Q: What does r2SCAN meta-GGA give for Zr3TiTa6Si8 (space group P1)?
A: The formation enthalpy is -0.8 eV atom⁻¹.

Task: estimate the DFT (PBEsol) result for WMo2Ni (space group R-3m).
Answer: formation enthalpy 0.3 eV atom⁻¹